Simulation summary

monoclinic hafnium oxide, Pd substituting for Hf, defect charge of 0 by r²SCAN -> QTAIM charge of a single Hf atom 3.8 Å away from the defect centre 2.65 e